Computed values

sX-LDA run on NiWO₄ in No. 13 finished: magnetic moment = 0.3 μ_B/atom
r²SCAN+SOC run on MoCo in No. 166 (remark: not the ground state) finished: magnetic moment = 0.8 μ_B/atom